compound, case, functional, remark, stable charge state q for E_F anywhere in the Si₀.₇₅Ge₀.₂₅ band gap [e]
SiO₂ on Si₀.₇₅Ge₀.₂₅(110) strained to the silicon lattice, "Si dangling bond (backed by three Si, a centre of the Pb family) with added Cl near the interface, 1.0 Å into the Si0.75Ge0.25 from interface 1", HSE06 hybrid DFT, one site in one model; shallow levels aren't counted; a lower structure may be missing, 0.00